We ran DFT (PBEsol) on the (1 0 0) face of Na₂BaSiSe₄ (space group I4̄2m) (7.4 Å thick film) and found that its valence band maximum below the vacuum level is 5.9 eV. When the (1 0 1) face of BaMg₂Bi₂ (space group I4/mmm) (17.6 Å thick film) is calculated with HISS, the theoretical energy gap is 1.1 eV. We ran DFT (r2SCAN) on CdSn₅Se₆ (space group C2/m) (remark: doubtful: the gap is so narrow that the bands may be inverted) and found that its harmonic average of the effective mass of holes over crystal directions is 0.157 m₀. We ran DFT (r2SCAN) on the (112̄0) face of Cd₃Zn₂SeTe₄ (space group R3m) (6.6 Å thick film) and found that its electron affinity is 3.6 eV. We ran AM05 on double perovskite Sr₂AlTaO₆ (space group Fm3̄m) and found that its theoretical max. energy gap near E_F is 3.640 eV and its theoretical energy gap between occupied and unoccupied states is 3.640 eV. When V7Ru (space group I4/mmm) is calculated with PET-OMat-S (machine-learned potential) (remark: without LO-TO splitting), the ω_max(Γ) is 296 cm^-1. When Ru₂Al₃Ga (space group C2) is calculated with WC (remark: doubtful: it includes the strain energy of another functional's geometry), the excess enthalpy over a mechanical mixture of Fddd RuAl₂ and Fddd RuGa₂ is -7.735 meV atom⁻¹. When the (0 1 0) face of NbRhNi (space group Amm2) (5.4 Å thick film) is calculated with hybrid DFT (HSE06), the theoretical energy gap is 0.0 eV.